Calculated properties

We ran r2SCAN+rVV10 on substitutional zinc on the nickel site in NiHf<sub>3</sub>Si<sub>3</sub> (C2/m, #12) (1 of 6 replaced) (remark: doubtful: it includes the strain energy of another functional's geometry) and found that its substitution energy is 1.4 eV.

When Co<sub>3</sub>FeGe (Cmcm, #63) is calculated with optB88-vdW, the density of states within about 0.2 eV of the Fermi level is 0.821 states/eV per atom, the spin polarisation near the Fermi level is -45.35 % and the largest spin moment on one atom is 2.778 μB.

We ran DFT (PBEsol) on Na<sub>3</sub>K<sub>5</sub>O<sub>4</sub> (Imm2, #44) and found that its volume is 22 Å³ per atom.

We ran MACE-MPA-0 (machine-learned potential) on SnSr<sub>4</sub>O<sub>6</sub> (R-3c, #167) and found that its volume is 16 Å³ per atom.

When the IrMn<sub>3</sub>(111) surface (Pm-3m, #221) (film thickness 4.1 Å) is calculated with HISS, the net magnetic moment is 3.4 μB per atom.

We ran DFT (PBEsol) on Bi substituting for Ta in a sheet of Hf2TaSSe5 (1 in 5) (remark: doubtful) and found that its substitution energy is 1.9 eV.

When the neutral cobalt vacancy in CoIrLaSi<sub>2</sub> (I-4m2, #119) (25-atom cell, μ<sub>i</sub> = μ<sub>i</sub>(pure element)) is calculated with r2SCAN-L (remark: doubtful: it includes the strain energy of another functional's geometry), the formation energy is 1.5 eV.

We ran PET-OMat-S (machine-learned potential) on Cr<sub>2</sub>MoNbC<sub>2</sub> (P4mm, #99) and found that its bulk modulus is 257 GPa.